DFT (r2SCAN) run on Cd2Ti3O8(31-1) [C2/m] finished: ionization energy = 7.1 eV
r²SCAN+rVV10 run on Y3GaO6(110) [Cmc21] finished: ionization energy = 5.6 eV